Computed values

compound  case  theory  remark  result
monoclinic P21/c ZrO$_{2}$ with 12.5% cation-site Eu doping and 3.12% of O sites vacant for charge compensation  stress-free, Zr$_{28}$Eu$_{4}$O$_{62}$ SQS supercell, one configuration  hybrid DFT (HSE06)  -  mean static permittivity (at fixed strain) 19.5; lowest principal static permittivity (at fixed strain) 17.0; middle principal static permittivity (at fixed strain) 20.0; highest principal static permittivity (at fixed strain) 21.6
polar Pca2₁ phase of ZrO$_{2}$ with 6.25 cat.% Nd and compensating vacancies on 1.56% of O sites  (111) film, -2% epitaxial strain, one Zr$_{30}$Nd$_{2}$O$_{63}$ SQS supercell  DFT (r2SCAN)  not checked against measurements; functionals disagree widely  mean static permittivity (at fixed strain) 26.9; static permittivity normal to the film (at fixed strain) 29.0; static permittivity along the long axis a (at fixed strain) 21.8; static permittivity along b (at fixed strain) 27.0; static permittivity along the polar axis c (at fixed strain) 31.8